Calculated properties

Formula	Space group	Case	Functional	Remark	Result
alpha-Al$_{2}$O$_{3}$	R-3c	$\mathrm{Ni_{i}}$, charge -1, spin 1/2, about C1 symmetry, nucleus: Al with 5 O at 1.83 to 2.07 Å and 1 Ni at 2.28 Å, 2.28 Å from the atom with the most spin	PBEsol on HSE06 geometries	this charge is never the stable one	e²qQ/h of ²⁷Al -10.1 MHz; spin-up minus spin-down electron count in the atom's Voronoi cell 0.077 electrons
wurtzite AlN	P6$_{3}$mc	$\mathrm{Ta_{Al}}$, charge 0, spin 1, about C3v symmetry, nucleus: Al with 4 N at 1.87 to 1.92 Å, 2.88 Å from the atom with the most spin, mean of 3 alike	HSE06	-	e²qQ/h of ²⁷Al -3.50 MHz; EFG asymmetry parameter η 0.52; spin-up minus spin-down electron count in the atom's Voronoi cell 0.034 electrons; net s-electron spin within the atom's projector augmented-wave sphere 0.002 electrons; PAW-sphere p spin population of the atom 0.001 electrons; integrated d spin density inside the atomic PAW sphere 0.008 electrons